First-principles data

Formula & Space group & Method & Remark & Bulk modulus divided by modulus of rigidity & Longitudinal elastic wave velocity (v$_l$) [km/s] & Transverse sound velocity [km/s] & Debye velocity [km/s] & T$_D$ [K] & Glass limit of κ$_{lat}$ [W/mK] \\
\hline
MnNiRuSn & F-43m & r²SCAN & metallic, and in good metals electrons carry most of the heat & 2.45 & 5.36 & 2.76 & 3.09 & 377 & 1.0 \\